r²SCAN predicts that SrAl2HfO6 [R32, #155] (pressure: 16 GPa) has a cell volume per atom of 9 A^3/atom.
r²SCAN gives Ge2V2Te5 [P-3m1, #164] (remark: doubtful: it includes the strain energy of another functional's geometry) a formation energy per atom of -0.2 eV atom⁻¹.
PBE+D3(BJ) gives MgSnO2 [P4mm, #99] (lattice fixed to that of CdSnO2) a calculated electronic band gap of 1.4 eV.
LDA gives ordered Ga0.5Al0.5Bi [P3m1, #156] (uniaxially strained by -0.8% along [0001]) (remark: doubtful: the k-mesh, or the interpolation on it, may be too coarse) a D(E) averaged from about 0.2 eV below to about 0.2 eV above E_F of 0.045 states/eV per atom.
r²SCAN gives Y2Sc3N5 [C2/m] a cell volume per atom of 13 A^3/atom.
PBEsol predicts that ferroelectric sodium nitrite has a distance from N to its farthest first-shell neighbor of 1.262 Å.
PBE gives ordered Ge1.5Si1.5N4 [P-6, #174] (+1.5% equibiaxial strain in (0001)) (remark: without LO-TO splitting) an ω_max(Γ) of 930 cm-1.
PBEsol predicts that a 2D sheet of ordered Hf0.5Zr0.5S0.75Se1.25 has an E_vac − E_CBM of 5.2 eV.
PBE gives cubic cadmium fluoride (+2% (111) biaxial strain, out-of-plane dimension fixed) a mean nearest-neighbour (NN) spacing of 2.381 Å, a shortest Cd nearest-neighbour distance of 2.381 Å and a distance from Cd to its farthest first-shell neighbor of 2.419 Å.
PBE predicts that Mo2Ru [Fm-3m] (on the lattice of Mo2Co) has a mean nearest-neighbour (NN) spacing of 2.483 Å and a mean distance d_avg of the 8 nearest atoms from the Ru site of 2.483 Å.
PBEsol gives alpha-magnesium orthosilicate (uniaxially strained by -3% along [100]) a CBM effective mass of 0.41 mₑ.
PBE predicts that Hf3Zr4Sn [Pmm2, #25] (uniaxially strained by +1.5% along [001]) has a distance from Hf to its farthest first-shell neighbor of 3.284 Å and a mean ε_trans of -0.443 %.
r²SCAN predicts that WV2 [Fd-3m] has a cell volume per atom of 14 A^3/atom.
PET-MAD-S 1.6 (machine-learned potential) predicts that TaWPt2Te8 [P2/m, #10] has a min. optical phonon freq. at Γ (imag. as negative) of -75.27 cm-1.
HSE03 gives BN [P63/mmc] (+3.6% biaxial strain in the (0001) plane) a calculated electronic band gap of 4.3 eV. In the lab, unstrained BN (hexagonal (α-BN), P63/mmc) shows a band gap of 6.0 eV (approximate).
PBE predicts that TaRu [R-3m] has a D(E) averaged from about 0.2 eV below to about 0.2 eV above E_F of 1.085 states/eV per atom and a ⟨v_F⟩ of 4.769 10⁵ m/s.